Simulation summary

Crystal & Space group & Theory & Shear modulus (VRH average) [GPa] & VRH Young's modulus [GPa] & Isotropic Poisson ratio (VRH) & Longitudinal wave velocity of the polycrystalline aggregate [km s⁻¹] & Transverse sound velocity vt of the polycrystalline aggregate [km s⁻¹] & Debye temperature ΘD from the average sound velocity [K] \\
\hline
BaInSn₄ & Immm & MACE-MPA-0 (machine-learned potential) & 14.55 & 38.08 & 0.309 & 2.859 & 1.503 & 158.9 \\